First-principles data

PET-OMat-S (machine-learned potential) gives AgCoLa<sub>2</sub> [R-3m, No. 166] a G<sub>VRH</sub> of 14.71 GPa, a Young's modulus E in the Hill approximation of 39.36 GPa, a total-energy difference E − E_P21/m of 73.86 meV atom⁻¹, a Poisson's ratio (Hill) of 0.338, a polycrystalline longitudinal elastic wave velocity v<sub>l</sub> of 2.991 km s⁻¹ and a polycrystalline transverse sound velocity of 1.479 km s⁻¹.
PET-OMAD-S (machine-learned potential) gives RhIr<sub>2</sub>Se<sub>8</sub> [P-1, No. 2] a G<sub>VRH</sub> of 54.65 GPa, a Young's modulus E in the Hill approximation of 134.4 GPa, a Poisson's ratio (Hill) of 0.230, a polycrystalline longitudinal elastic wave velocity v<sub>l</sub> of 4.196 km s⁻¹, a polycrystalline transverse sound velocity of 2.486 km s⁻¹ and a θ<sub>D</sub>^el of 306.7 K.
rVV10 predicts that VTe<sub>2</sub> [Pa-3, No. 205] has a G<sub>VRH</sub> of 39.56 GPa, a Young's modulus E in the Hill approximation of 97.21 GPa, a largest atomic spin magnetic moment of 2.574 Bohr magnetons, a ΔE vs. 1T structure of 36.46 meV atom⁻¹, a Poisson's ratio (Hill) of 0.229 and a polycrystalline longitudinal elastic wave velocity v<sub>l</sub> of 4.185 km s⁻¹.
optPBE-vdW predicts that AlSeF [P-1, No. 2] (lattice fixed to that of AlTeF) has a G<sub>VRH</sub> of 7.13 GPa, a Young's modulus E in the Hill approximation of 15.63 GPa and a Poisson's ratio (Hill) of 0.096.
SevenNet-0 (machine-learned potential) predicts that MgBaAsO<sub>4</sub>F [C2/c, No. 15] has a G<sub>VRH</sub> of 27.54 GPa, a Young's modulus E in the Hill approximation of 73.58 GPa, a Poisson's ratio (Hill) of 0.336, a polycrystalline longitudinal elastic wave velocity v<sub>l</sub> of 4.982 km s⁻¹, a polycrystalline transverse sound velocity of 2.478 km s⁻¹ and a θ<sub>D</sub>^el of 337.3 K.
MACE-MPA-0 (machine-learned potential) gives MnAg3Zn4 [P4/mmm] a G<sub>VRH</sub> of 28.68 GPa, a Young's modulus E in the Hill approximation of 77.09 GPa, a C<sub>11</sub> of 123.7 GPa, a C<sub>12</sub> of 45.95 GPa, a C<sub>13</sub> of 76.77 GPa and a C<sub>33</sub> of 93.80 GPa.
rVV10 predicts that C<sub>10</sub>H<sub>4</sub>F<sub>2</sub>O<sub>2</sub>S [Pnma, No. 62] has a G<sub>VRH</sub> of 5.61 GPa, a Young's modulus E in the Hill approximation of 14.97 GPa and a Poisson's ratio (Hill) of 0.334.
MACE-MPA-0 (machine-learned potential) gives HfPdRuGa [F-43m] a G<sub>VRH</sub> of 30.87 GPa, a Young's modulus E in the Hill approximation of 87.55 GPa, a C<sub>11</sub> of 188.7 GPa, a C<sub>12</sub> of 172.6 GPa, a C<sub>44</sub> of 69.11 GPa and a Poisson's ratio (Hill) of 0.418.
PET-OMat-S (machine-learned potential) gives Au<sub>3</sub>NiCa<sub>4</sub> [Pmm2, No. 25] a G<sub>VRH</sub> of 20.11 GPa, a Young's modulus E in the Hill approximation of 52.77 GPa, a Poisson's ratio (Hill) of 0.312, a polycrystalline longitudinal elastic wave velocity v<sub>l</sub> of 3.299 km s⁻¹, a polycrystalline transverse sound velocity of 1.725 km s⁻¹ and a θ<sub>D</sub>^el of 196.8 K.
PET-OMAD-S (machine-learned potential) predicts that Al<sub>5</sub>SeS<sub>4</sub> [Immm, No. 71] has a G<sub>VRH</sub> of 25.66 GPa, a Young's modulus E in the Hill approximation of 68.40 GPa, a Poisson's ratio (Hill) of 0.333, a polycrystalline longitudinal elastic wave velocity v<sub>l</sub> of 5.561 km s⁻¹, a polycrystalline transverse sound velocity of 2.783 km s⁻¹ and a θ<sub>D</sub>^el of 360.4 K.
SevenNet-0 (machine-learned potential) gives SnZn<sub>3</sub>Co<sub>4</sub> [I4/mmm, No. 139] a G<sub>VRH</sub> of 46.22 GPa, a Young's modulus E in the Hill approximation of 126.5 GPa, a C<sub>11</sub> of 260.0 GPa, a C<sub>12</sub> of 82.37 GPa, a C<sub>13</sub> of 147.0 GPa and a C<sub>33</sub> of 176.7 GPa.
r2SCAN predicts that Co3GaC [Pm-3m] has a G<sub>VRH</sub> of 111.4 GPa, a Young's modulus E in the Hill approximation of 291.3 GPa, a C<sub>11</sub> of 467.0 GPa, a C<sub>12</sub> of 144.5 GPa, a C<sub>44</sub> of 86.68 GPa and a Poisson's ratio (Hill) of 0.307.
r2SCAN gives AlCo<sub>5</sub> [P4/mmm, No. 123] (remark: doubtful: the cell is unstable against strain in DFT) a G<sub>VRH</sub> of 103.1 GPa, a Young's modulus E in the Hill approximation of 261.4 GPa, a C<sub>11</sub> of 263.6 GPa, a C<sub>12</sub> of 146.1 GPa, a C<sub>13</sub> of 151.2 GPa and a C<sub>33</sub> of 265.9 GPa.
PET-OMat-S (machine-learned potential) predicts that Pd<sub>5</sub>YGe<sub>2</sub> [Immm, No. 71] has a G<sub>VRH</sub> of 42.83 GPa, a Young's modulus E in the Hill approximation of 115.9 GPa, a Poisson's ratio (Hill) of 0.353, a polycrystalline longitudinal elastic wave velocity v<sub>l</sub> of 4.542 km s⁻¹, a polycrystalline transverse sound velocity of 2.167 km s⁻¹ and a θ<sub>D</sub>^el of 279.8 K.
MACE-MPA-0 (machine-learned potential) predicts that Al<sub>2</sub>Fe<sub>2</sub>Y [I4/mmm, No. 139] has a G<sub>VRH</sub> of 51.37 GPa, a Young's modulus E in the Hill approximation of 131.1 GPa, a C<sub>11</sub> of 157.2 GPa, a C<sub>12</sub> of 58.08 GPa, a C<sub>13</sub> of 72.59 GPa and a C<sub>33</sub> of 158.1 GPa.
rVV10 gives C<sub>6</sub>HCl<sub>2</sub>N<sub>3</sub>O<sub>6</sub> [C2, No. 5] a G<sub>VRH</sub> of 7.27 GPa, a Young's modulus E in the Hill approximation of 18.95 GPa and a Poisson's ratio (Hill) of 0.304.
MACE-MPA-0 (machine-learned potential) gives Nb<sub>2</sub>CrHfC<sub>4</sub> [C2/m, No. 12] a G<sub>VRH</sub> of 159.9 GPa, a Young's modulus E in the Hill approximation of 400.1 GPa, a Poisson's ratio (Hill) of 0.251, a polycrystalline longitudinal elastic wave velocity v<sub>l</sub> of 7.420 km s⁻¹, a polycrystalline transverse sound velocity of 4.277 km s⁻¹ and a θ<sub>D</sub>^el of 635.2 K.
PET-OMAD-S (machine-learned potential) predicts that InSc<sub>2</sub>Te [R3m, No. 160] has a G<sub>VRH</sub> of 30.34 GPa, a Young's modulus E in the Hill approximation of 78.57 GPa, a C<sub>11</sub> of 89.13 GPa, a C<sub>12</sub> of 42.23 GPa, a C<sub>13</sub> of 50.36 GPa and a C<sub>33</sub> of 118.7 GPa.
MACE-MPA-0 (machine-learned potential) gives Zn<sub>2</sub>Ru<sub>4</sub>HfGe [P4/mmm, No. 123] a G<sub>VRH</sub> of 83.74 GPa, a Young's modulus E in the Hill approximation of 218.8 GPa, a C<sub>11</sub> of 279.4 GPa, a C<sub>12</sub> of 129.9 GPa, a C<sub>13</sub> of 142.0 GPa and a C<sub>33</sub> of 312.6 GPa.
PET-OMat-S (machine-learned potential) predicts that CoFe<sub>3</sub>Mn [I4mm, No. 107] has a G<sub>VRH</sub> of 86.15 GPa, a Young's modulus E in the Hill approximation of 212.7 GPa, a C<sub>11</sub> of 213.3 GPa, a C<sub>12</sub> of 94.71 GPa, a C<sub>13</sub> of 94.02 GPa and a C<sub>33</sub> of 210.8 GPa.
CHGNet 0.3.0 (machine-learned potential) predicts that MgTl<sub>2</sub>FCl<sub>3</sub> [Immm, No. 71] has a G<sub>VRH</sub> of 4.52 GPa, a Young's modulus E in the Hill approximation of 12.54 GPa, a Poisson's ratio (Hill) of 0.388, a polycrystalline longitudinal elastic wave velocity v<sub>l</sub> of 2.182 km s⁻¹, a polycrystalline transverse sound velocity of 0.935 km s⁻¹ and a θ<sub>D</sub>^el of 106.7 K.
MACE-MPA-0 (machine-learned potential) gives Cd2Zn3STe4 [R3m] a G<sub>VRH</sub> of 14.53 GPa, a Young's modulus E in the Hill approximation of 38.97 GPa, a C<sub>11</sub> of 60.62 GPa, a C<sub>12</sub> of 33.87 GPa, a C<sub>13</sub> of 24.60 GPa and a C<sub>33</sub> of 82.07 GPa.
rigid-ion Morse (force field) gives Ca<sub>3</sub>GeO<sub>5</sub> [P-43m, No. 215] a G<sub>VRH</sub> of 21.57 GPa, a Young's modulus E in the Hill approximation of 60.08 GPa, a C<sub>11</sub> of 107.8 GPa, a C<sub>12</sub> of 85.65 GPa, a C<sub>44</sub> of 33.60 GPa and a Poisson's ratio (Hill) of 0.392.
PET-OMat-S (machine-learned potential) gives BiNiPdSrSb [P4/nmm, No. 129] a G<sub>VRH</sub> of 17.80 GPa, a Young's modulus E in the Hill approximation of 49.10 GPa, a C<sub>11</sub> of 103.5 GPa, a C<sub>12</sub> of 44.09 GPa, a C<sub>13</sub> of 53.07 GPa and a C<sub>33</sub> of 103.4 GPa.
PET-OMat-S (machine-learned potential) gives Ni<sub>2</sub>Ir<sub>3</sub> [R-3m, No. 166] a G<sub>VRH</sub> of 146.2 GPa, a Young's modulus E in the Hill approximation of 372.0 GPa, a C<sub>11</sub> of 506.6 GPa, a C<sub>12</sub> of 172.3 GPa, a C<sub>13</sub> of 158.7 GPa and a C<sub>33</sub> of 463.0 GPa.
PET-MAD-S 1.6 (machine-learned potential) predicts that GaAg<sub>3</sub>Sr<sub>4</sub> [Pmm2, No. 25] has a G<sub>VRH</sub> of 14.92 GPa, a Young's modulus E in the Hill approximation of 38.78 GPa, a Poisson's ratio (Hill) of 0.300, a polycrystalline longitudinal elastic wave velocity v<sub>l</sub> of 3.263 km s⁻¹, a polycrystalline transverse sound velocity of 1.744 km s⁻¹ and a θ<sub>D</sub>^el of 183.7 K.
MACE-MPA-0 (machine-learned potential) predicts that Co<sub>8</sub>NbW<sub>2</sub>Ti [P3m1, No. 156] has a G<sub>VRH</sub> of 79.70 GPa, a Young's modulus E in the Hill approximation of 212.3 GPa, a C<sub>11</sub> of 340.7 GPa, a C<sub>12</sub> of 159.6 GPa, a C<sub>13</sub> of 147.1 GPa and a C<sub>33</sub> of 311.7 GPa.
PET-OMAD-S (machine-learned potential) gives Al<sub>4</sub>CuPtCaSr [C2, No. 5] (C2-ordered) a G<sub>VRH</sub> of 38.23 GPa, a Young's modulus E in the Hill approximation of 93.25 GPa, a maximum zone-centre phonon frequency ω<sub>max</sub> of the modelled cell of 341.0 cm⁻¹, an energy relative to the ordered Amm2 structure of 2.992 meV atom⁻¹, a Poisson's ratio (Hill) of 0.220 and a polycrystalline longitudinal elastic wave velocity v<sub>l</sub> of 4.587 km s⁻¹.
PET-OMAD-S (machine-learned potential) predicts that Ir<sub>2</sub>VTiY [I-4m2, No. 119] has a G<sub>VRH</sub> of 47.97 GPa, a Young's modulus E in the Hill approximation of 130.9 GPa, a C<sub>11</sub> of 221.3 GPa, a C<sub>12</sub> of 142.5 GPa, a C<sub>13</sub> of 120.2 GPa and a C<sub>33</sub> of 236.2 GPa.
PET-OMat-S (machine-learned potential) predicts that Tl<sub>4</sub>Rh<sub>3</sub> [R-3m, No. 166] has a G<sub>VRH</sub> of 27.17 GPa, a Young's modulus E in the Hill approximation of 73.81 GPa, a C<sub>11</sub> of 125.7 GPa, a C<sub>12</sub> of 74.98 GPa, a C<sub>13</sub> of 65.44 GPa and a C<sub>33</sub> of 120.0 GPa.
PBEsol predicts that CuGa3As2Se2 [P-4m2] has a G<sub>VRH</sub> of 34.74 GPa, a Young's modulus E in the Hill approximation of 89.21 GPa, a C<sub>11</sub> of 121.9 GPa, a C<sub>12</sub> of 31.62 GPa, a C<sub>13</sub> of 53.29 GPa and a C<sub>33</sub> of 98.96 GPa.
r2SCAN gives ScRhH6 [R-3m] a G<sub>VRH</sub> of 39.94 GPa, a Young's modulus E in the Hill approximation of 104.6 GPa, a C<sub>11</sub> of 171.4 GPa, a C<sub>12</sub> of 51.43 GPa and a C<sub>13</sub> of 54.94 GPa.